| Formula | Symmetry | Method | Computed minimum direct band gap [eV] |
|---|---|---|---|
| tetragonal NaBiZr2O6 | P4mm | HSE06 | 4.145 |
| elpasolite Cs2NaYBr6 | - | HSE06 | 5.526 |